* C6H6ClNO2 (space group P21/m, No. 11): r2SCAN+rVV10 hole effective mass along [010] 0.99 m_e, effective hole mass 2° away from the [10−1] direction 16 m_e
* C15H18O5 (space group P21): r2SCAN+rVV10 hole band mass in a direction inclined at 2° to [100] 11 m_e, mh* (2° from c*) 43 m_e, hole effective mass along [010] 44 m_e
* Tc4Si7 (space group P-4c2): r2SCAN hole effective mass in the ab plane 0.74 m_e, hole eff. mass (c direction) 3.0 m_e
* GdYO2Br2 (space group P4mm, No. 99): r2SCAN+rVV10 hole effective mass in the ab plane 2.2 m_e, hole eff. mass (c direction) 1.2 m_e
* NaLiHgBr4 (space group Imma): r2SCAN+rVV10 hole effective mass along the a axis 0.99 m_e, hole eff. mass (c direction) 2.2 m_e, hole effective mass along [010] 4.8 m_e
* Ra2AcRuO6 (space group C2/m, No. 12): r2SCAN hole effective mass along [010] 2.1 m_e, hole eff. mass (c direction) 2.4 m_e, mh* (⊥ bc plane) 30 m_e
* CsRbTeSe (space group P3m1, No. 156): r2SCAN+rVV10 hole effective mass in the ab plane 12 m_e, hole eff. mass (c direction) 0.81 m_e
* Na2TiS3 (space group C2/m): r2SCAN hole effective mass along the a axis 0.37 m_e, hole effective mass along [010] 0.89 m_e, hole effective mass perpendicular to the ab plane 6.8 m_e
* YZr9O20 (space group P1): r2SCAN hole band mass in a direction inclined at 40° to [100] 1.8 m_e, hole effective mass at 8 degrees from the crystallographic c direction 10 m_e, mh* (37° from b*) 15 m_e
* RbAgMnCl6 (space group C2): r2SCAN+U+rVV10 hole effective mass along [010] 20 m_e, effective hole mass 16° away from the [101] direction 28 m_e
* C8H16Mn3N6O16 (space group P-1): r2SCAN+U+rVV10 effective hole mass 3° away from the [110] direction 4.1 m_e, effective hole mass 2° away from the [1−10] direction 5.6 m_e
* PbBi2Po2S2 (space group R-3m, No. 166): r2SCAN+rVV10 hole effective mass in the ab plane 0.18 m_e, hole eff. mass (c direction) 0.16 m_e